DFT results

## anti-CdCl2-type Cs2O [R-3m], gap: HSE06, wavelength: 589, thickness: 500
HSE06 (with PBE's spin-orbit coupling added) results
calculated band gap indirectness with SOC (E_dir − Eg): 0.64 eV